Calculated properties

## PbHfSr2O6 in No. 12
optB88-vdW results
electron effective mass m*: 0.37 m₀

## GaBNP in No. 187, (0001) in-plane biaxial strain of +2.4%
PBE+D3(BJ) results
calculated band gap: 0.30 eV

## ordered In0.5Ga0.5As in No. 115, same cell size and shape as InGaP2
DFT (LDA) results
electron effective mass m*: 0.04 m₀

## GaPbTe in R-3m
DFT (LDA) results
mean atomic volume: 30.7 Å³/atom

## In2TeS in R-3m
PET-MAD-S 1.6 (machine-learned potential) results
compression modulus: 49 GPa

## TiSi2O6 in No. 5, (001) in-plane biaxial strain of -0.75%
DFT-PBE results
hole effective mass m_h* harmonically averaged over directions: 2.622 m₀
E(ε) − E(0): 0.558 meV/atom
mean in-plane stress σ_∥ (positive = tensile): -0.473 GPa

## GaLaO3 in No. 74, (010) in-plane biaxial strain of -2.4%
DFT-PBEsol results
E(ε) − E(0): 14.51 meV/atom
mean in-plane stress σ_∥ (positive = tensile): -8.140 GPa

## GeSb2Te4 in No. 119, at a pressure of 2 GPa
DFT (r2SCAN) results
volumetric change: -3.994 %

## ordered Sn0.4Si0.6 in No. 44, strained +0.75% in shear between [100] and [001]
DFT-PBE results
average nearest-neighbor distance: 2.533 angstrom
shortest bond length from Sn to its first coordination sphere: 2.596 angstrom
longest Sn–X distance (X = first-shell neighbor): 2.799 angstrom

## MgLa3 in No. 221
optB88-vdW results
remark: doubtful
DOS within ~0.2 eV of E_F: 1.311 states/eV per atom
mean carrier speed at the Fermi energy: 3.304 10⁵ m/s

## Bi2S3 in No. 166, (0001) in-plane biaxial strain of -1.5%
r²SCAN+D3(BJ) results
cell parameter a: 3.953 angstrom
c lattice constant: 28.48 angstrom
density ρ: 6.646 g/cm3
average nearest-neighbor distance: 2.761 angstrom
shortest bond length from Bi to its first coordination sphere: 2.711 angstrom
longest Bi–X distance (X = first-shell neighbor): 2.960 angstrom
measured: unstrained Bi2S3 (bismuthinite, stibnite type, Pnma): density = 6.8081 g/cm³ (299 K, X-ray diffraction)

## In2GaAlN4 in P-4m2
SevenNet-l3i5 (machine-learned potential) results
remark: without LO-TO splitting
highest phonon wavenumber at q = 0 (without LO–TO splitting): 663 cm⁻¹

## ordered Sn0.375Si0.625 in No. 35, -2% uniaxial deformation along [100]
DFT-PBEsol results
mean atomic volume: 24.6 Å³/atom

## AgCu2Bi in F-43m
PET-OMat-S (machine-learned potential) results
formation enthalpy: 0.31 eV atom⁻¹

## CsCl-type RuSi in No. 221, (110) biaxial strain, ε_∥ = +3%, ε_⊥ = 0
DFT-PBEsol results
lowest zone-centre optic mode frequency (negative when imaginary): 151.2 cm⁻¹

## MgCdZn2S4 in P3m1, +0.75% uniaxial strain along [11-20]
PBE+D3(BJ)+U results
hole effective mass m_h* harmonically averaged over directions: 0.611 m₀
E(ε) − E(0): 0.230 meV/atom
σ (uniaxial, tension positive): 0.488 GPa